CaZn2AlSi (space group I-4m2), neutral Ca vacancy, 25-atom supercell, elemental reference states; MS-B86bl (remark: doubtful: it includes the strain energy of another functional's geometry); formation enthalpy: 2.7 eV
ordered In0.25Al0.75As0.5Sb0.5 (11-20) (space group P3m1), film thickness 4.2 Å; MS-B86bl; electron affinity (EA): 3.6 eV
ordered In0.875Al0.125As0.625Sb0.375 (space group Pm), Sn on the As site (site 1 of 5), 1/10 substitution; r²SCAN+rVV10; ΔE_sub: 1.3 eV
Ba5CaMg4 (space group P4/mmm), (101) surface, 4.2 Å film; DFT (LDA); density of states N(E) averaged over approximately EF ± 0.2 eV: 1.184 states/eV per atom